| formula | space group | method | result |
|---|---|---|---|
| K2MoF6 | C2/m | r²SCAN+U | formation energy -3.0 eV/atom |
| ScCoH6 | R-3m | r²SCAN | computed smallest valence-to-conduction band separation at the same k-point 1.44 eV |